Calculated properties

orthorhombic AgCu$_{4}$Ni$_{8}$Sn$_{3}$ (Pmmm), substitutional germanium on the tin site (GeSn) (site 1 of 2), substituted fraction x = 1/6 by DFT-r2SCAN => density of states within about 0.4 eV of the Fermi level 0.454 states/eV per atom
Ba2Zn2SiSn (P-6m2), Sr substituting for Ba, 1 in 8 by DFT-HSE06 => density of states within about 0.4 eV of the Fermi level 0.251 states/eV per atom
Ca2Mg3Ga (R-3m), Si substituting for Ga, 25% Si by HSE03+SOC => density of states within about 0.4 eV of the Fermi level 0.534 states/eV per atom
triclinic InPt$_{2}$Sn$_{3}$Sr$_{2}$ (P1) by EV93 => density of states within about 0.4 eV of the Fermi level 0.356 states/eV per atom
orthorhombic AlV$_{3}$ (Cmmm), neutral vacant aluminum site ($\mathrm{Va_{Al}}$), 36-atom supercell by DFT-HSE06 => density of states within about 0.4 eV of the Fermi level 0.814 states/eV per atom
triclinic Ag$_{3}$Br$_{2}$Cl$_{2}$ (P$\bar{1}$) by WC => density of states within about 0.4 eV of the Fermi level 0.452 states/eV per atom
trigonal HfMoN$_{6}$Zr$_{4}$ (P3m1) by DFT-HSE06 => density of states within about 0.4 eV of the Fermi level 0.306 states/eV per atom
CrAg3S4 (I-42m), Sb substituting for S, 1 in 16 by vdW-DF-C09 => density of states within about 0.4 eV of the Fermi level 0.381 states/eV per atom, spin polarisation near the Fermi level 48.86 %, net spin moment of the cell 4.104 μB, largest spin moment on one atom 1.455 μB